HSE06 on r²SCAN geometries predicts that an O atom (neighbours Ga at 1.86 Å (which has 4 O), Ga at 1.89 Å (3 O), Ga at 1.97 Å (4 O); 2.46 Å from the defect) at an O vacancy (charge +1; the missing O was bonded to 2 Ga and 2 Zn; nearest metals Ga at 1.8 Å, Ga at 2.0 Å, Zn at 2.5 Å, Zn at 2.5 Å and Zn at 2.8 Å) in amorphous Ga-Zn oxide (Ga:Zn = 2:1) (remark: a learned potential made the glass; this form is never the stable one in HSE06) has an integrated s spin density within the atom's PAW sphere of 0.019 electrons and a p-projected spin density integrated over the atomic PAW sphere of 0.052 electrons. LAK on r²SCAN geometries predicts that an H atom (neighbours Zn at 1.68 Å (which has 3 O), Ga at 1.77 Å (3 O); nearest O at 2.54 and 2.74 Å) at an O vacancy holding one H (charge 0; as H on metal; the missing O was bonded to 1 Ga and 3 Zn; nearest metals Ga at 1.6 Å, Zn at 2.0 Å, Zn at 2.1 Å, Zn at 2.8 Å and Ga at 3.2 Å) in amorphous gallium-zinc oxide (1:5 Ga:Zn) (remark: a learned potential made the glass; this form is never the stable one in HSE06) has an integrated s spin density within the atom's PAW sphere of 0.051 electrons. HSE06 on r²SCAN geometries gives an O atom (neighbours Ga at 1.87 Å (which has 4 O), In at 2.12 Å (4 O), In at 2.13 Å (5 O); 2.5 Å from the defect) at an O vacancy (charge +1; the missing O was bonded to 3 In and 1 Zn; nearest metals In at 1.8 Å, Zn at 1.9 Å, In at 2.5 Å, In at 2.6 Å and Ga at 3.5 Å) in non-crystalline InGaZnO₄ (remark: a learned potential made the glass; this form is never the stable one in HSE06) an integrated s spin density within the atom's PAW sphere of 0.006 electrons and a p-projected spin density integrated over the atomic PAW sphere of 0.065 electrons. HSE06 on r²SCAN geometries predicts that an In atom (neighbours O at 2.13, 2.15, 2.16, 2.16, 2.17 and 2.60 Å; nearest metal Ga at 2.97 Å; 4.24 Å from the defect) at an O vacancy (charge +1; the missing O was bonded to 2 In and 1 Ga; nearest metals Ga at 1.8 Å, In at 2.1 Å, In at 2.7 Å, In at 2.9 Å and In at 3.7 Å) in amorphous indium-gallium oxide (3:1 In:Ga) (remark: a learned potential made the glass; this form is never the stable one in HSE06) has an integrated s spin density within the atom's PAW sphere of 0.002 electrons, a p-projected spin density integrated over the atomic PAW sphere of 0.000 electrons and a net spin of d character in the atom's projector augmented-wave sphere of 0.001 electrons. LAK on r²SCAN geometries gives an O atom (neighbours In at 2.06 Å (which has 5 O), In at 2.07 Å (4 O), In at 2.19 Å (6 O); 2.23 Å from the defect) at an O vacancy (charge +1; the missing O was bonded to 2 In and 1 Ga; nearest metals Ga at 1.7 Å, In at 2.1 Å, In at 2.4 Å, Ga at 3.4 Å and Zn at 3.5 Å) in amorphous multicomponent oxide with In, Ga and Zn cations in a mole ratio of 3:1:2 (remark: a learned potential made the glass; this form is never the stable one in HSE06) an integrated s spin density within the atom's PAW sphere of 0.005 electrons and a p-projected spin density integrated over the atomic PAW sphere of 0.060 electrons. HSE06 on r²SCAN geometries gives an In atom (neighbours O at 2.04, 2.05 and 2.09 Å; nearest metal Ga at 3.31 Å; 1.66 Å from the defect) with the most spin in its sphere at an O vacancy (charge +1; the missing O was bonded to 3 In; nearest metals In at 1.7 Å, In at 2.2 Å, In at 2.3 Å, In at 3.2 Å and In at 3.6 Å) in amorphous multicomponent oxide with In, Ga and Zn cations in a mole ratio of 10:1:1 (remark: a learned potential made the glass; this form is never the stable one in HSE06) an integrated s spin density within the atom's PAW sphere of 0.129 electrons, a p-projected spin density integrated over the atomic PAW sphere of 0.096 electrons and a net spin of d character in the atom's projector augmented-wave sphere of 0.005 electrons. HSE06 on r²SCAN geometries gives an O atom (neighbours Ga at 1.86 Å (which has 5 O), Ga at 1.90 Å (4 O), Ga at 1.95 Å (4 O); 2.54 Å from the defect) at interstitial H (charge 0; as H on metal; nearest metals Ga at 1.8 Å, Ga at 2.3 Å, Ga at 2.7 Å, Ga at 3.0 Å and Ga at 3.0 Å) in non-crystalline Ga₂O₃ (remark: a learned potential made the glass; this form is never the stable one in HSE06) an integrated s spin density within the atom's PAW sphere of 0.005 electrons and a p-projected spin density integrated over the atomic PAW sphere of 0.037 electrons. LAK on r²SCAN geometries predicts that an In atom (neighbours O at 2.08, 2.09, 2.13, 2.15 and 2.15 Å; nearest metal Zn at 2.88 Å; 4.83 Å from the defect) at an O vacancy (charge +1; the missing O was bonded to 1 In and 2 Zn; nearest metals Zn at 1.6 Å, Zn at 1.7 Å, Zn at 2.7 Å, In at 3.0 Å and In at 3.1 Å) in amorphous multicomponent oxide with In, Ga and Zn cations in a mole ratio of 1:1:4 (remark: a learned potential made the glass; it may ionize in a larger cell; this form is never the stable one in HSE06) has an integrated s spin density within the atom's PAW sphere of 0.002 electrons, a p-projected spin density integrated over the atomic PAW sphere of 0.001 electrons and a net spin of d character in the atom's projector augmented-wave sphere of 0.000 electrons. HSE06 on r²SCAN geometries gives an O atom (neighbours Zn at 1.82 Å (which has 3 O), Zn at 1.91 Å (4 O), In at 2.06 Å (5 O); 3.4 Å from the defect) at an O vacancy (charge +1; the missing O was bonded to 1 In and 3 Zn; nearest metals Zn at 1.9 Å, In at 1.9 Å, Zn at 2.3 Å, Zn at 2.5 Å and Zn at 3.5 Å) in amorphous multicomponent oxide with In, Ga and Zn cations in a mole ratio of 1:1:2 (remark: a learned potential made the glass; this form is never the stable one in HSE06) an integrated s spin density within the atom's PAW sphere of 0.005 electrons and a p-projected spin density integrated over the atomic PAW sphere of 0.075 electrons. LAK on r²SCAN geometries predicts that an O atom (neighbours Ga at 1.83 Å (which has 3 O), Ga at 1.86 Å (4 O), Zn at 1.94 Å (4 O); 5.49 Å from the defect) at an O vacancy holding one H (charge 0; as H on metal; the missing O was bonded to 3 Ga; nearest metals Ga at 1.8 Å, Ga at 1.9 Å, Ga at 2.3 Å, Zn at 3.1 Å and Zn at 3.2 Å) in amorphous Ga-Zn oxide (Ga:Zn = 1:1) (remark: a learned potential made the glass; this form is never the stable one in HSE06) has an integrated s spin density within the atom's PAW sphere of 0.005 electrons and a p-projected spin density integrated over the atomic PAW sphere of 0.091 electrons. LAK on r²SCAN geometries predicts that an In atom (neighbours O at 2.11, 2.15, 2.15, 2.19 and 2.25 Å; H at 2.17 Å; nearest metal Ga at 2.99 Å; 2.17 Å from the defect) at interstitial H (charge 0; as H on metal; nearest metals Zn at 1.9 Å, In at 2.2 Å, Ga at 2.2 Å, Ga at 3.1 Å and Ga at 3.3 Å) in amorphous multicomponent oxide with In, Ga and Zn cations in a mole ratio of 1:3:2 (remark: a learned potential made the glass; the structure isn't a minimum in HSE06; this form is never the stable one in HSE06) has an integrated s spin density within the atom's PAW sphere of -0.008 electrons, a p-projected spin density integrated over the atomic PAW sphere of -0.007 electrons and a net spin of d character in the atom's projector augmented-wave sphere of 0.003 electrons. r2SCAN predicts that an O atom (neighbours Zn at 1.93 Å (which has 4 O), Zn at 2.01 Å (4 O), Zn at 2.10 Å (4 O), In at 2.19 Å (4 O); 3.07 Å from the defect) at an O vacancy (charge +1; the missing O was bonded to 3 In; nearest metals In at 1.9 Å, In at 2.2 Å, In at 2.9 Å, Zn at 3.1 Å and Zn at 3.2 Å) in amorphous In-Zn oxide (In:Zn = 1:5) (remark: a learned potential made the glass; it may ionize in a larger cell; this form is never the stable one in HSE06) has an integrated s spin density within the atom's PAW sphere of 0.010 electrons and a p-projected spin density integrated over the atomic PAW sphere of 0.081 electrons. LAK on r²SCAN geometries predicts that a Zn atom (neighbours O at 2.00, 2.05, 2.05 and 2.06 Å; nearest metal Zn at 2.59 Å; 2.32 Å from the defect) at an O vacancy (charge +1; the missing O was bonded to 2 In and 2 Zn; nearest metals Zn at 1.8 Å, Zn at 2.3 Å, In at 2.4 Å, In at 2.6 Å and Zn at 2.8 Å) in amorphous In-Zn oxide (In:Zn = 1:3) (remark: a learned potential made the glass; it may ionize in a larger cell; this form is never the stable one in HSE06) has an integrated s spin density within the atom's PAW sphere of 0.021 electrons, a p-projected spin density integrated over the atomic PAW sphere of 0.023 electrons and a net spin of d character in the atom's projector augmented-wave sphere of 0.015 electrons. LAK on r²SCAN geometries predicts that an O atom (neighbours Ga at 1.89 Å (which has 3 O), Ga at 1.91 Å (4 O), Ga at 2.04 Å (5 O); 2.72 Å from the defect) at an O vacancy holding one H (charge 0; as H on metal; the missing O was bonded to 3 Ga; nearest metals Ga at 1.8 Å, Ga at 2.0 Å, Ga at 2.7 Å, Ga at 3.1 Å and Ga at 3.4 Å) in amorphous indium-gallium oxide (1:5 In:Ga) (remark: a learned potential made the glass; this form is never the stable one in HSE06) has an integrated s spin density within the atom's PAW sphere of 0.010 electrons and a p-projected spin density integrated over the atomic PAW sphere of 0.061 electrons. HSE06 on r²SCAN geometries predicts that a Ga atom (neighbours O at 1.85, 1.85 and 1.86 Å; nearest metal Zn at 3.05 Å; 1.82 Å from the defect) with the most spin in its sphere at an O vacancy (charge +1; the missing O was bonded to 1 In, 2 Ga and 1 Zn; nearest metals Ga at 1.8 Å, Zn at 2.3 Å, Ga at 2.4 Å, In at 2.5 Å and Ga at 3.6 Å) in amorphous multicomponent oxide with In, Ga and Zn cations in a mole ratio of 1:2:1 (remark: a learned potential made the glass; this form is never the stable one in HSE06) has an integrated s spin density within the atom's PAW sphere of 0.108 electrons, a p-projected spin density integrated over the atomic PAW sphere of 0.110 electrons and a net spin of d character in the atom's projector augmented-wave sphere of 0.009 electrons. HSE06 on r²SCAN geometries gives a Ga atom (neighbours O at 1.86, 1.88, 2.14, 2.14 and 2.33 Å; nearest metal Ga at 2.68 Å; 3.41 Å from the defect) at an O vacancy holding one H (charge 0; as H on metal; the missing O was bonded to 2 Ga; nearest metals Ga at 1.8 Å, Ga at 2.5 Å, Zn at 2.7 Å, Ga at 2.8 Å and Zn at 3.0 Å) in amorphous In-Ga-Zn oxide (In:Ga:Zn = 1:4:1) (remark: a learned potential made the glass; this form is never the stable one in HSE06) an integrated s spin density within the atom's PAW sphere of 0.033 electrons, a p-projected spin density integrated over the atomic PAW sphere of 0.030 electrons and a net spin of d character in the atom's projector augmented-wave sphere of 0.016 electrons.